Computed values

According to r2SCAN, NbLiO2 (space group No. 194) ([11-20] axis strained by -3%, remaining dimensions unchanged) has a frequency of the lowest Γ-point optical mode (negative values denote imaginary frequencies) of 73.87 1/cm, an average electronic part of the relative permittivity of 8.146 and a static refractive index n(0) averaged over directions of 2.854.
At the HSE06 level, InKH2F4 (space group No. 97) shows a frequency of the lowest Γ-point optical mode (negative values denote imaginary frequencies) of -53.79 1/cm.